Computed values

mBJ gives tetragonal Li4LaSb3O8 [I4mm] a hole eff. mass (directional harmonic avg.) of 0.340 m_e. r2SCAN+D4 predicts that rhombohedral Li2MgZnN2 [R3m] has a hole eff. mass (directional harmonic avg.) of 0.520 m_e. DFT-LDA gives orthorhombic RbHg2InTe4 [I222] a hole eff. mass (directional harmonic avg.) of 1.191 m_e. r2SCAN meta-GGA gives triclinic CsLaTeS [P1] a hole eff. mass (directional harmonic avg.) of 0.804 m_e and a ΔE_mix vs. R-3m CsLaS2 and R-3m CsLaTe2 of 26.67 meV atom⁻¹.